Calculated properties

r2SCAN on HSE06 geometries run on 4H-SiC, complex of a vacant Si site and a Cl dopant on a C site, 4H polytype, charge 0, spin 1/2, on the hexagonal site of C and the quasi-cubic site of Si, about C1 symmetry, nucleus: C with 4 Si at 1.87 to 1.90 Å, 2.93 Å from the atom with the most spin (remark: in a test radical the isotropic part was over 25% off the all-electron value) finished: isotropic ¹³C hyperfine coupling a = 15.8 MHz, axial ¹³C hyperfine coupling b (A∥ = a + 2b) = 3.29 MHz